DFT results

1. silica (P6_222), pressurized to 6 GPa: non-SCC DFTB (tight binding) enthalpy with the I4/mmm phase taken as zero -150.8 meV/atom
2. α-vanadium pentoxide, pressurized to 5 GPa: DFT-PBE enthalpy with the I4/mmm phase taken as zero -254.3 meV/atom
3. V2Se5 (Pbam), at 3 GPa: DFT (LDA) (remark: doubtful: it includes the strain energy of another functional's geometry) enthalpy with the I4/mmm phase taken as zero -327.0 meV/atom
4. Nb2S5 (Pbam), at 7.5 GPa: PET-OMat-S (machine-learned potential) enthalpy with the I4/mmm phase taken as zero -594.3 meV/atom
5. Nb2Se5 (Pbam), pressurized to 2 GPa: DFT (LDA) (remark: doubtful: it includes the strain energy of another functional's geometry) enthalpy with the I4/mmm phase taken as zero -358.5 meV/atom
6. vanadium pentasulfide (Pbam), pressurized to 1.5 GPa: PET-OMat-S (machine-learned potential) enthalpy with the I4/mmm phase taken as zero -140.9 meV/atom
7. tantalum pentoxide (Pmmn), pressurized to 10 GPa: DFT-PBE (remark: doubtful: it includes the strain energy of another functional's geometry) enthalpy with the I4/mmm phase taken as zero -413.6 meV/atom